Calculated properties

compound & space group & method & remark & LuAg5–LuLi5 mixing energy (C2/m endmembers as reference) [meV per atom] \\
\hline
LuLi2Ag3 & P-3m1 & PBEsol & doubtful: the cell and its end members may not have kept one structure & -142.4 \\